DFT results

| Formula | Space group | Theory | Local magnetic moment on Ti [Bohr magnetons] | Local magnetic moment on Ni [Bohr magnetons] | Local magnetic moment on Ru [Bohr magnetons] | Local magnetic moment on Pt [Bohr magnetons] |
|---|---|---|---|---|---|---|
| TiNiRuPt | Pmmm | r2SCAN | -0.10 | 0.38 | 0.30 | 0.10 |